Computed values

With DD-PBE0 on HSE06 geometries, we obtain for an O_N-V_N pair in wurtzite aluminum nitride in P6₃mc (charge -1, spin 1/2, about Cs symmetry, nucleus: Al with 2 N at 2.01 to 2.02 Å and 1 Al at 2.61 Å, with the most spin) (remark: the isotropic part lacks core polarization) an isotropic component of the aluminum-27 hyperfine interaction of 0.36 MHz and a ²⁷Al anisotropic hyperfine constant b (A∥ = a + 2b) of 17.2 MHz.
With r²SCAN on HSE06 geometries, we obtain for the V_Al defect in theta-aluminum oxide (charge +2, spin 3/2, on the Al site with 4 O at a mean 1.77 Å, about C1 symmetry, nucleus: Al with 6 O at 1.85 to 2.00 Å, 1.9 Å from the atom with the most spin, mean of 2 alike) (remark: a lower, rearranged state exists; the state is in doubt; the ground state is unsure; the isotropic part lacks core polarization) an isotropic component of the aluminum-27 hyperfine interaction of -8.11 MHz and a ²⁷Al anisotropic hyperfine constant b (A∥ = a + 2b) of 0.34 MHz.
Calculations on an Al_Si-Oᵢ pair in β-silicon nitride (charge +1, spin 1, about C1 symmetry, nucleus: Al with 4 N at 1.79 to 1.95 Å and 1 O at 1.92 Å, part of the defect, 1.88 Å from the atom with the most spin) with DD-PBE0 on HSE06 geometries (remark: the isotropic part lacks core polarization) yield an isotropic component of the aluminum-27 hyperfine interaction of -23.7 MHz and a ²⁷Al anisotropic hyperfine constant b (A∥ = a + 2b) of -0.18 MHz.
Calculations on an Al_Zn-Oᵢ pair in IGZO in P2/m (Ga and Zn ordered in rows, charge 0, spin 1/2, about C1 symmetry, nucleus: Al with 5 O at 1.79 to 1.87 Å, part of the defect, 1.79 Å from the atom with the most spin) with DFT-HSE06 (remark: this charge is never the stable one; the isotropic part lacks core polarization) yield an isotropic component of the aluminum-27 hyperfine interaction of -29.1 MHz and a ²⁷Al anisotropic hyperfine constant b (A∥ = a + 2b) of -0.88 MHz.
Calculations on Al on Zr's site in HfZrO4 in Pc (polar orthorhombic phase, Hf and Zr in alternate (001) planes, charge +1, spin 1, about C1 symmetry, nucleus: Al with 6 O at 1.90 to 2.03 Å, part of the defect, 1.95 Å from the atom with the most spin) with DD-PBE0 on HSE06 geometries (remark: a lower, rearranged state exists; the isotropic part lacks core polarization) yield an isotropic component of the aluminum-27 hyperfine interaction of -20.2 MHz and a ²⁷Al anisotropic hyperfine constant b (A∥ = a + 2b) of -0.42 MHz.
With DD-PBE0 on HSE06 geometries, we obtain for Al on Si's site in HfSiO4 in I41/amd (charge 0, spin 1/2, about Cs symmetry, nucleus: Al with 4 O at 1.70 to 1.82 Å, part of the defect, 1.82 Å from the atom with the most spin) (remark: a lower, rearranged state exists; the isotropic part lacks core polarization) an isotropic component of the aluminum-27 hyperfine interaction of -21.6 MHz and a ²⁷Al anisotropic hyperfine constant b (A∥ = a + 2b) of 1.47 MHz.